First-principles data

When SrCo2Ga2 (I4/mmm) is calculated with PBEsol, the density of states N(E) averaged over approximately EF ± 0.2 eV is 0.422 states/eV per atom, the G_VRH is 38.26 GPa, the aggregate Young's modulus Y (VRH) is 97.45 GPa, the stiffness matrix element C11 is 144.9 GPa, the stiffness matrix element C12 is 42.87 GPa and the stiffness matrix element C13 is 50.95 GPa. When MoSi2 (P4/mmm) is calculated with r²SCAN, the density of states N(E) averaged over approximately EF ± 0.2 eV is 0.580 states/eV per atom, the orientationally averaged unscreened plasma frequency is 7.412 eV, the ab-plane unscreened plasma frequency is 6.862 eV, the unscreened plasma frequency along c is 8.405 eV, the mean ρ0 × λ over crystal directions is 7.294 10⁻¹⁶ Ω m² and the basal-plane ρλ is 8.610 10⁻¹⁶ Ω m². We ran TM on HfW2VC4 (P4/mmm) (lattice parameters set to HfTa2VC4 values) and found that its density of states N(E) averaged over approximately EF ± 0.2 eV is 0.471 states/eV per atom. We ran PBEsol on RhPt2Ge2 (P-3m1) and found that its density of states N(E) averaged over approximately EF ± 0.2 eV is 0.560 states/eV per atom. We ran HSE06 on PdNiGe (P4/nmm) ([001] axis strained by +1%, remaining dimensions unchanged) and found that its density of states N(E) averaged over approximately EF ± 0.2 eV is 0.134 states/eV per atom, its E_strain is 1.249 meV per atom and its tension-positive uniaxial stress is 2.957 GPa. When Ag2SnSb (Fm-3m) is calculated with r²SCAN, the density of states N(E) averaged over approximately EF ± 0.2 eV is 0.312 states/eV per atom and the Fermi-surface average of vF is 11.89 10⁵ m/s. We ran GAM on Ra2YMoO6 (Fm-3m) (+1.5% (001) biaxial strain, out-of-plane dimension fixed) and found that its density of states N(E) averaged over approximately EF ± 0.2 eV is 0.482 states/eV per atom, its E_strain is 5.618 meV per atom and its average in-plane stress (tensile positive) is 4.140 GPa. We ran MS0 on NbAgCo3Ni (R3m) and found that its density of states N(E) averaged over approximately EF ± 0.2 eV is 0.562 states/eV per atom, its spin polarization P close to the Fermi level is 1.11 % and its highest spin magnetic moment among all atomic sites is 1.404 μB. When TaRuFe4 (F-43m) is calculated with TPSS, the density of states N(E) averaged over approximately EF ± 0.2 eV is 1.196 states/eV per atom, the spin polarization P close to the Fermi level is -21.37 % and the highest spin magnetic moment among all atomic sites is 1.950 μB. We ran optB86b-vdW on Mo2ReSSe5 (Cm) (biaxial ε∥ = -2.4%, (001) plane) and found that its density of states N(E) averaged over approximately EF ± 0.2 eV is 0.420 states/eV per atom. We ran HSE06 on Co2NiSn4 (R-3m) and found that its density of states N(E) averaged over approximately EF ± 0.2 eV is 0.422 states/eV per atom. We ran HSE03 on TiAg (Pmma) (biaxial ε∥ = -1.2%, (010) plane) and found that its density of states N(E) averaged over approximately EF ± 0.2 eV is 0.614 states/eV per atom, its spin polarization P close to the Fermi level is -9.65 %, its highest spin magnetic moment among all atomic sites is 1.264 μB, its E_strain is 2.370 meV per atom and its average in-plane stress (tensile positive) is -2.058 GPa. We ran r²SCAN on Zr2AuP (Amm2) and found that its density of states N(E) averaged over approximately EF ± 0.2 eV is 0.630 states/eV per atom, its Fermi-surface average of vF is 3.742 10⁵ m/s, its orientationally averaged unscreened plasma frequency is 3.926 eV and its mean ρ0 × λ over crystal directions is 14.68 10⁻¹⁶ Ω m². We ran N12 on HfNbTi2N4 (I4/mmm) and found that its density of states N(E) averaged over approximately EF ± 0.2 eV is 0.449 states/eV per atom. We ran PBEsol on HfTiBS (P-3m1) and found that its density of states N(E) averaged over approximately EF ± 0.2 eV is 0.484 states/eV per atom, its G_VRH is 117.5 GPa, its aggregate Young's modulus Y (VRH) is 283.5 GPa, its stiffness matrix element C11 is 288.3 GPa, its stiffness matrix element C12 is 89.52 GPa and its stiffness matrix element C13 is 94.12 GPa. When Pd2InSn (P4/mmm) is calculated with r²SCAN, the density of states N(E) averaged over approximately EF ± 0.2 eV is 0.300 states/eV per atom, the orientationally averaged unscreened plasma frequency is 6.653 eV, the ab-plane unscreened plasma frequency is 6.906 eV, the unscreened plasma frequency along c is 6.114 eV, the mean ρ0 × λ over crystal directions is 11.36 10⁻¹⁶ Ω m² and the basal-plane ρλ is 10.72 10⁻¹⁶ Ω m². When Al2ScZn (F-43m) (lattice parameters set to Mg2ScZn values) is calculated with PBEsol (remark: doubtful), the density of states N(E) averaged over approximately EF ± 0.2 eV is 0.761 states/eV per atom and the Fermi-surface average of vF is 5.753 10⁵ m/s. When BaZnGe (P-6m2) is calculated with LDA (VWN), the density of states N(E) averaged over approximately EF ± 0.2 eV is 0.519 states/eV per atom and the Fermi-surface average of vF is 2.070 10⁵ m/s. When Pt3TeS2Se3 (Cm) (ε_[010] = -2%, uniaxial) is calculated with vdW-DF3-opt1, the density of states N(E) averaged over approximately EF ± 0.2 eV is 0.134 states/eV per atom. We ran PBEsol on Ba2Y2LiAg3 (I4mm) ([001] axis strained by -1.5%, remaining dimensions unchanged) and found that its density of states N(E) averaged over approximately EF ± 0.2 eV is 0.869 states/eV per atom, its E_strain is 1.067 meV per atom and its tension-positive uniaxial stress is -0.876 GPa. We ran r2SCAN+rVV10 on IrPtSi2 (Pmc21) and found that its density of states N(E) averaged over approximately EF ± 0.2 eV is 0.131 states/eV per atom. We ran HSE03 on Ta3W2Nb (P4/mmm) and found that its density of states N(E) averaged over approximately EF ± 0.2 eV is 0.888 states/eV per atom. When BaFe2SbAs (I4mm) (lattice parameters set to BaMn2SbAs values) is calculated with PBEsol+SOC, the density of states N(E) averaged over approximately EF ± 0.2 eV is 0.995 states/eV per atom, the highest spin magnetic moment among all atomic sites is 0.498 μB and the largest orbital moment magnitude on any atom is 0.015 μB. When Al2PSb (C2/m) (lattice parameters set to Ga2PSb values) is calculated with HSE06, the density of states N(E) averaged over approximately EF ± 0.2 eV is 0.318 states/eV per atom and the Fermi-surface average of vF is 10.00 10⁵ m/s. When Y3SbTe2 (P-3m1) (lattice parameters set to In3SbTe2 values) is calculated with r²SCAN, the density of states N(E) averaged over approximately EF ± 0.2 eV is 0.479 states/eV per atom, the orientationally averaged unscreened plasma frequency is 4.852 eV, the ab-plane unscreened plasma frequency is 4.891 eV, the unscreened plasma frequency along c is 4.772 eV, the mean ρ0 × λ over crystal directions is 16.09 10⁻¹⁶ Ω m² and the basal-plane ρλ is 15.83 10⁻¹⁶ Ω m². We ran r2SCAN+rVV10 on Nb6PtAg (Pm-3) and found that its density of states N(E) averaged over approximately EF ± 0.2 eV is 1.163 states/eV per atom. We ran PBEsol+SOC on CaCoPtO6 (P312) (lattice parameters set to CaIrPtO6 values) and found that its density of states N(E) averaged over approximately EF ± 0.2 eV is 0.581 states/eV per atom, its highest spin magnetic moment among all atomic sites is 0.993 μB and its largest orbital moment magnitude on any atom is 0.110 μB. We ran HISS+SOC on VRh (P4/mmm) and found that its density of states N(E) averaged over approximately EF ± 0.2 eV is 0.739 states/eV per atom and its Fermi-surface average of vF is 6.074 10⁵ m/s. We ran r²SCAN on ScZn2Sb (I4/mmm) and found that its density of states N(E) averaged over approximately EF ± 0.2 eV is 0.548 states/eV per atom, its Fermi-surface average of vF is 6.220 10⁵ m/s, its orientationally averaged unscreened plasma frequency is 5.671 eV, its ab-plane unscreened plasma frequency is 5.535 eV, its unscreened plasma frequency along c is 5.935 eV and its mean ρ0 × λ over crystal directions is 10.73 10⁻¹⁶ Ω m². We ran M11-L on Zr3N2 (R3m) and found that its density of states N(E) averaged over approximately EF ± 0.2 eV is 0.573 states/eV per atom. When Ti2PtS4Se2 (P3m1) is calculated with rVV10, the density of states N(E) averaged over approximately EF ± 0.2 eV is 0.254 states/eV per atom. When CdPt5As (P4/mmm) is calculated with LDA, the density of states N(E) averaged over approximately EF ± 0.2 eV is 0.446 states/eV per atom.